First-principles data

[HSE06 on r2SCAN geometries] InGaZnO₄ in a low-density amorphous state at 4.75 g/cm³, O atom (bonded to 1 In and 2 Ga; 2.70 Å from the defect) at an O vacancy (charge 0; the missing O was bonded to 2 Ga and 1 Zn; nearest metals Zn at 1.3 Å, Ga at 1.6 Å, Ga at 1.7 Å, Ga at 3.5 Å and In at 3.8 Å) (remark: such values missed their lab check; a learned potential made the glass): nuclear quadrupole coupling constant C_Q of ¹⁷O = 5.28 MHz